Computed values

With HSE, we obtain for In2Ga2N3Sb in R3m (at 4 GPa) a volume per atom of 17 A^3/atom.